Crystal, Space group, Case, Theory, Lowest optical phonon at the zone centre (negative if imaginary) [cm⁻¹]
α′-Ag3In, Pm-3m, +0.5% uniaxial strain along [111], PET-OMAD-S (machine-learned potential), 88.91